1. KGdS2 (space group R-3m): mBEEF (remark: doubtful: it includes the strain energy of another functional's geometry) enthalpy of formation -2.09 eV atom⁻¹
2. Hf1 Sn1 Te4 (space group P3m1, #156), 1/1 superlattice: DFT-HSE06 (remark: doubtful: it includes the strain energy of another functional's geometry) enthalpy of formation -0.53 eV atom⁻¹
3. Co1 In1 Mg1 Pt1 (space group P4/mmm, #123), 2/2 superlattice: TM (remark: doubtful: it includes the strain energy of another functional's geometry) enthalpy of formation -0.27 eV atom⁻¹
4. CrRu2ZnGa (space group P4/mmm), 1 + 1 superlattice: MACE-MPA-0 (machine-learned potential) enthalpy of formation -0.06 eV atom⁻¹